Computed values

| Formula | Space group | System | Functional | Remark | Result |
|---|---|---|---|---|---|
| non-crystalline In2O3 | - | O atom (bonded to 3 In; 3.32 Å from the defect) at an O vacancy holding one H (charge -1; as H on metal; the missing O was bonded to 3 In; nearest metals In at 1.4 Å, In at 1.9 Å, In at 2.3 Å, In at 3.1 Å and In at 3.8 Å) | LAK on r²SCAN geometries | such values missed their lab check; a learned potential made the glass; metals trap two of the electrons, and in HSE06 such forms are almost never as stable as charge +1 | ¹⁷O quadrupole coupling constant (C_Q) 3.73 MHz |
| A-type La2O3 | - | interstitial H atom, total magnetic moment 1 μB for q = 0 and 0 μB for q = -1, metastable configuration at q = 0 | r²SCAN | one charge is never the lowest (negative U); such values missed their lab check | effective vibrational quantum ħΩ at charge 0 along the generalized coordinate Q between charge states 0 and -1 25 meV; reorganisation energy λ for q = -1, starting at the q = 0 equilibrium geometry 1.16 eV; Huang–Rhys S of the final charge state -1 after a vertical transition at the geometry of charge state 0 36; effective vibrational quantum ħΩ at charge -1 along the generalized coordinate Q between charge states 0 and -1 27 meV; emission FWHM at 0 K for electron capture in charge state 0 0.49 eV |
| gas-phase ligand exchange MoH2Cp2 + Al(C2H5)3 → MoH(C2H5)Cp2 + AlH(C2H5)2 | - | - | transition-state theory with Eckart tunneling on ωB97M-V//ωB97X-D3(BJ) | not checked against measurements | log10 rate constant (cm3 molecule-1 s-1, 100 °C, high-P limit) -36.5; log10 rate constant (cm3 molecule-1 s-1, 200 °C, high-P limit) -32.2; log10 rate constant (cm3 molecule-1 s-1, 300 °C, high-P limit) -29.4; log10 rate constant (cm3 molecule-1 s-1, 400 °C, high-P limit) -27.4 |
| the gas-phase reaction Ti(NHtBu)(NMe2)3 → Ti(NMe2)3 + NHtBu | - | - | CCSD(T)//PBE0-D3(BJ) | not checked against measurements | ΔH_diss(298 K) of the bond 377.0 kJ/mol |
| bare Ru(0001) | - | reaction Ru(EtCp)2 → C14H17Ru* + H* (by C-H scission; Ru(EtCp)2 = bis(ethylcyclopentadienyl)ruthenium) at a full inhibitor layer of benzotriazole (bound by benzotriazole → C6H5N3*; 1.9 per nm²), less one molecule per cell,, 1.57 nm² cell | rev-vdW-DF2//r²SCAN+rVV10 | not checked against measurements | ΔE_TS (vs. separated reactants) -0.96 eV; activation barrier from the adsorbed state 0.10 eV; change in transition-state energy due to the inhibitor (inhibited − uninhibited, most favorable site on each) 0.88 eV; reaction energy from the separated reactants to the adsorbed products -1.67 eV |
| Al(CH3CH(CH2)CH3)3Cl* + RuCl(CO)3* → Al(CH3CH(CH2)CH3)2Cl* + Ru(CH3CH(CH2)CH3)Cl(CO)3* on the Al-terminated RuAl(100) surface | - | - | r²SCAN+rVV10//rev-vdW-DF2 | this method puts whole depositions too far uphill | surface reaction energy ΔE, each adsorbate in its own cell 0.30 eV |
| pristine (0001) facet of α-phase Al2O3 | - | surface O atom (bonded to 2 Al, and to Si of the adsorbate; 0.2 Å above the adsorbate-free surface's top heavy atom) beside reacted SiCl4 (split into Cl3Si (on Al and O) and Cl (on Al)), adsorbate coverage of 0.73 per nm² | HSE06 ΔSCF on r²SCAN+rVV10 geometries | its lab check passed, but had no case like this; other products may be lower | E_B(O 1s) (adsorbate-free surface E_vac = 0, calibrated to one experimental line) 537.41 eV; O 1s binding energy shift relative to the substrate peak 2.17 eV |
| bare Ir(111) | - | I atom (bonded to Hf, and to 3 Ir of the surface) of intact adsorbed HfI4, coverage 0.98 per nm² | PBEsol ΔSCF on r²SCAN+rVV10 geometries | its lab check passed, but had no case like this; partly dissociated, with a bond stretched by over 18%; at best metastable, as a reacted form is lower | BE(I 3d5/2) relative to the Fermi edge with single-line experimental calibration 620.04 eV |
| Cu2O(100) with 5.6 bridging OH per nm² (a model of copper's native oxide) | - | reaction HfCl4 → HfCl3* + Cl* at a full inhibitor layer of butanethiol (bound by BuSH + OH* → C4H9S* + H2O; 5.6 per nm²), less one molecule per cell,, 1.43 nm² cell, gas at 10 Pa | transition-state theory on r²SCAN+rVV10 | not checked against measurements; a product has no bond to the surface, and might desorb; a surface atom is drawn up, over an unknown barrier; from a constrained structure, not a true saddle; the top may be a constrained point on the way into the layer; with estimated vibrations | log10 of the net rate per site in s⁻¹ at 150 °C, ignoring competing reactions -6.0; log10 of the net rate per site in s⁻¹ at 250 °C, ignoring competing reactions -4.9; log10 of the net rate per site in s⁻¹ at 350 °C, ignoring competing reactions -4.2 |
| m-HfO2 | - | native Hf interstitial, total magnetization (μB): 0 for q = +2, 1 for q = +1 | DD-r²SCAN | a lower electronic state was found; such values missed their lab check | reorganisation energy λ for q = +2, starting at the q = +1 equilibrium geometry 0.84 eV; Huang–Rhys S of the final charge state +2 after a vertical transition at the geometry of charge state +1 24; effective vibrational quantum ħΩ at charge +2 along the generalized coordinate Q between charge states +2 and +1 27 meV; reorganisation energy λ for q = +1, starting at the q = +2 equilibrium geometry 0.83 eV; Huang–Rhys S of the final charge state +1 after a vertical transition at the geometry of charge state +2 23; effective vibrational quantum ħΩ at charge +1 along the generalized coordinate Q between charge states +2 and +1 27 meV |
| a 4-atom Mo cluster on TiN(111), with a full layer of NH in the places of the next N | - | lowest form found, unreacted with the surface | r²SCAN+rVV10 | this method missed its lab check; rests on an intact structure that is metastable against reacting with the surface; an idealized termination | energy gain per atom on clustering of isolated adatoms (positive if clustering is favourable) 0.89 eV; detachment energy of one atom to an isolated adatom 1.90 eV; formation energy per atom relative to the bulk metal 2.52 eV; per-atom atomisation energy of the adsorbed cluster into gas-phase atoms, leaving the clean slab 3.46 eV; E_2 + E_2 − E_N (adsorbed clusters, N the total number of atoms) 2.86 eV |
| gas-phase dissociative ionization e⁻ + n-C4F9 → 1-C4F8 + F⁺ + 2 e⁻ | - | parent molecule: nonafluorobutyl radical | PBE0-D3(BJ)//ωB97X-D3(BJ) | not checked against measurements | E_th (thermochemical, 0 K) 19.90 eV |
| AlN (wurtzite), Y content 16.7% of cation sites | - | (0001) film, -2% biaxial strain, one Al40Y8N48 SQS | r²SCAN+rVV10 | - | average volume per cation 22.29 Å³; c/a 1.632; mean u parameter 0.3793; mean in-plane stress (tensile positive) -7.6 GPa |
| cubic ZnTe | - | interstitial Mo atom, optimal growth conditions for doping, Mo at 0 eV on a chemical-potential scale where the pure element is 0 | r²SCAN+rVV10 with HSE06 band edges | a lower state may be missing; not checked against measurements | formation energy in the +2 charge state with the Fermi level at the valence band maximum 2.07 eV; formation energy in the +1 charge state with the Fermi level at the valence band maximum 2.78 eV; formation energy in the 0 charge state with the Fermi level at the valence band maximum 4.09 eV; formation energy in the -1 charge state with the Fermi level at the valence band maximum 6.72 eV; formation energy in the -2 charge state with the Fermi level at the valence band maximum 9.04 eV; formation energy in the -3 charge state with the Fermi level at the valence band maximum 11.71 eV |
| monoclinic (P21/c) Hf0.5Zr0.5O2 with Sc on 6.25% of the cation sites and compensating vacancies on 1.56% of the O sites | - | clamped to the polar phase's (111) plane at -1% biaxial strain, in its own lowest orientation, one quasi-random Hf15Zr15Sc2O63 cell | HSE06 on r²SCAN+rVV10 geometries | not checked against measurements; the monoclinic phase is strongly distorted | energy relative to the polar orthorhombic Pca2_1 film -1.9 meV per formula unit |
| NO adsorbed on the Ni/Si-terminated NiSi(111) surface | - | - | rev-vdW-DF2 | - | shortest adsorbate-to-substrate N–Si bond distance 1.79 Å; shortest adsorbate-to-substrate O–Si bond distance 1.78 Å; shortest adsorbate-to-substrate O–Ni bond distance 2.14 Å; N–O bond distance in the adsorbate 1.49 Å |
| SiGe:B (F-43m, N_B = 8.7×10²⁰ cm⁻³, 3.7% of Ge sites) | - | ordered alloy host, periodically repeated neutral impurities of -43m point symmetry, r2SCAN lattice of the dopant-free host | r²SCAN | not checked against measurements | average distance from B to its nearest neighbors 2.113 Å; displacement of the B atom from its ideal lattice site 0.00 Å; average distance from the original host atom to its nearest neighbors before substitution 2.402 Å |
| Mo(110), with half a layer of O in threefold hollows (2×1) | - | surface Mo atom (bonded to O and 10 Mo, and to 2 F of the adsorbate; 1.1 Å below the adsorbate-free surface's top heavy atom) beside intact adsorbed MoF6, coverage 0.89 per nm² | PBEsol ΔSCF on r²SCAN+rVV10 geometries | its lab check passed, but had no case like this; partly dissociated, with a bond stretched by over 18%; at best metastable, as a reacted form is lower; a bond of the surface opens | BE(Mo 3d5/2) relative to the Fermi edge with single-line experimental calibration 228.35 eV; Mo 3d5/2 binding energy shift relative to the substrate peak 0.45 eV |
| amorphous In-Zn-O with In:Zn = 1:5 | - | Zn atom (with a share of the trapped electrons; neighbours O at 1.98, 1.99 and 2.00 Å; nearest metal In at 2.60 Å; 2.25 Å from the defect) at interstitial H (charge -1; as a hydroxyl; nearest metals Zn at 2.3 Å, Zn at 2.3 Å, Zn at 2.6 Å, Zn at 2.7 Å and Zn at 2.9 Å) | HSE06 on r²SCAN geometries | such values missed their lab check; a learned potential made the glass; it may ionize in a larger cell; metals trap two of the electrons, and in HSE06 such forms are almost never as stable as charge +1 | ⁶⁷Zn C_Q -7.8 MHz; asymmetry η_Q of the quadrupole coupling tensor 0.59 |
| reaction Sc(acac)* + H* → Sc* + Hacac* on Sc/Si-terminated ScSi(010) (axes c < a < b) | - | Hacac: acetylacetone (enol), acac: acetylacetonate | r²SCAN+rVV10//rev-vdW-DF2 | the same calculation in rev-vdW-DF2 missed its lab check; the program warned about an electronic state; the saddle is only one stage's, and another may be higher; DFT didn't follow the whole path | ΔE‡ from the separately adsorbed reactants 3.53 eV |
| gas-phase oxidative addition CoCp(CO) + SiH2Cl2 → CoH(SiHCl2)Cp(CO) | - | - | PBE0-D3(BJ)//ωB97X-D3(BJ) | the same calculation in ωB97M-V missed its lab check on transition metals' reaction enthalpies | molar reaction enthalpy Δ_rH at T = 298 K -94.0 kJ/mol |
| gaseous SiF3(acac) | - | name: (acetylacetonato)trifluorosilane | binary-encounter-Bethe (BEB) theory on Hartree-Fock orbitals with an ωB97M-V threshold | not checked against measurements | total electron impact ionisation cross-section at 100 eV 17.0 Å²; total electron impact ionisation cross-section at 200 eV 14.8 Å²; total electron impact ionisation cross-section at 500 eV 9.34 Å²; total electron impact ionisation cross-section at 1000 eV 5.83 Å² |
| adsorbate-free Pt(111) | - | one impact of a neutral 14.3 eV Xe atom, incidence angle 45° from the surface normal, impact parameters 1.40 and 1.12 Å to two top-layer Pt atoms, slab at 0 K, depth measured from the topmost host atom, positive inward | r²SCAN molecular dynamics | one trajectory, not a mean | projectile kinetic energy E_k at time 1.3 fs 14.36 eV; projectile kinetic energy E_k at time 16.5 fs 14.40 eV; projectile kinetic energy E_k at time 30.6 fs 14.41 eV; projectile kinetic energy E_k at time 44.8 fs 14.28 eV; projectile kinetic energy E_k at time 59 fs 13.77 eV; projectile kinetic energy E_k at time 73.7 fs 12.33 eV |
| gaseous CrO(OH)⁺ | - | triplet, cation of: hydroxooxochromium | ωB97X-D3(BJ) | - | harm. freq. (mode 1/6, ascending) 196 cm⁻¹; harm. freq. (mode 2/6, ascending) 517 cm⁻¹; harm. freq. (mode 3/6, ascending) 593 cm⁻¹; harm. freq. (mode 4/6, ascending) 871 cm⁻¹; harm. freq. (mode 5/6, ascending) 1192 cm⁻¹; harm. freq. (mode 6/6, ascending) 3821 cm⁻¹ |
| Si2N2O | Cmc21 | P on Si's site next to interstitial H, charge -1, spin 1/2, about C1 symmetry, nucleus: P with 1 O at 1.63 Å and 1 N at 1.76 Å, part of the defect and with the most spin | DD-PBE0 on HSE06 geometries | this charge is never the stable one; the isotropic part lacks core polarization | ³¹P isotropic hyperfine interaction a_iso 268 MHz; dipolar ³¹P hyperfine coupling T (A∥ = A_iso + 2T) 313 MHz |
| adlayer of Cp on Si-terminated TiSi(210) (axes b < c < a) | - | periodic surface cell of 1.95 square nanometres | r²SCAN+rVV10//rev-vdW-DF2 | not checked against measurements; the surface itself rearranges | adlayer formation energy per adsorbate at 3.1/nm², with gaseous CH4 and H2 as reference states 5.64 eV; adlayer formation energy per adsorbate at 3.6/nm², with gaseous CH4 and H2 as reference states 5.77 eV; adlayer formation energy per adsorbate at 4.1/nm², with gaseous CH4 and H2 as reference states 5.91 eV |
| zinc-blende ZnSe | No. 216 | interstitial Mo atom | HSE | a lower state may be missing; less sure for a partly filled d or f shell; the host's gap may be too narrow; this method missed its lab check | ε(+3/+2) − E_v 0.57 eV; E_c − ε(+3/+2) 1.85 eV; ε(+2/+1) − E_v 1.36 eV; E_c − ε(+2/+1) 1.06 eV; ε(+1/0) − E_v 2.17 eV; E_c − ε(+1/0) 0.25 eV |
| added Ir atom in a-TaN | - | starting positions at the largest voids, after relaxation, mean over sites | r²SCAN | a learned potential made the glass | q_Bader(Ir) at the lowest-barrier saddle point -0.78 e; volume of the Bader basin of Ir at the easiest hop's saddle 20.3 Å³; μ(Ir) at the saddle point, lowest-barrier hop 0.0 μB; NN distance of Ir (saddle point, lowest-barrier hop) 2.17 Å |
| polar orthorhombic Hf0.5Zr0.5O2 (space group 29) with a cation-site Ce fraction of 12.5% | - | (001)-oriented film, ε = +2% (biaxial), one Hf14Zr14Ce4O64 special quasirandom structure, monodomain, x1 along the long cell axis, x3 along P referenced to fluorite | r²SCAN | not checked against measurements | C44 78 GPa; C55 50 GPa; C66 86 GPa |
| Sn-doped rutile TiO2 (7 Sn replacing Ti in 8 formula units) | - | one quasi-random cell, stress-free, space group Immm, the ideal rutile cell's axes a ≤ b | LDA | the same calculation in PBEsol on the r2SCAN+rVV10 structure missed its lab check | optical dielectric constant along the a axis 4.62; high-frequency dielectric constant along b 4.62; clamped-ion dielectric constant in the c direction 5.13 |
| Cl-covered Si(111) | - | reaction AsH3(g) + Cl* → AsH2* + HCl(g) (exchange with a surface group; the two bonds swap partners) at a surface Si atom, 1.15 nm² cell | transition-state theory on HSE06-D3(BJ)//r²SCAN+rVV10 | not checked against measurements | log10 of the reaction rate per free site (s⁻¹) from the gas phase at 1 Torr and 400 °C -14.5; log10 of the reaction rate per free site (s⁻¹) from the gas phase at 1 Torr and 600 °C -10.6; log10 of the reaction rate per free site (s⁻¹) from the gas phase at 1 Torr and 800 °C -8.2; log10 of the reaction rate per free site (s⁻¹) from the gas phase at 1 Torr and 1000 °C -6.5; log10(k_f/s⁻¹) at 400 °C starting from the adsorbed pre-reaction complex -6.9 |
| amorphous Si3N4 with 4.3 NH2 and 4.3 NH per nm² | - | bis(cyclopentadienyl)cobalt adsorbed, 1.16 nm² cell, gas at 10 Pa | transition-state theory on HSE06-D3(BJ)//r²SCAN+rVV10 | not checked against measurements; one patch of a glass that a learned potential made; the slab has a lower form | log10 of the equilibrium fractional coverage of the molecular (non-dissociated) precursor state at 250 °C, ignoring its reactions -6.1 |